Within r2SCAN+rVV10, a surface Zn atom (bonded to 3 O, and to O of the adsorbate; level with the adsorbate-free surface's top heavy atom) beside the adsorbed product of the step AlMe2(OiPr) → AlMe(OiPr)* + Me* on bare wurtzite ZnO(10-10) (coverage 0.75 per nm²) (remark: the product may have lower forms) is found to have a shortest bond length Zn-O of 1.87 Å, a longest bond length Zn-O of 2.00 Å and a bond length Zn-O (to the adsorbate) of 2.05 Å.